DFT results

| Crystal | Symmetry | System | Theory | Nearest-neighbor Er-As distance (charge state 0) [Å] | Displacement of Er from the lattice site in charge state 0 [Å] |
|---|---|---|---|---|---|
| zinc-blende indium(III) arsenide | - | substitutional Er on the In site | r2SCAN+rVV10 | 2.72 | 0.12 |
| CuAu-I Ga0.5Al0.5As | - | substitutional Er on the Ga site, alloy with an ordered atomic arrangement | DD-RSH-CAM | 2.72 | 0.04 |
| zinc-blende gallium(III) arsenide | F-43m | substitutional Er on the Ga site | HSE06 | 2.67 | 0.20 |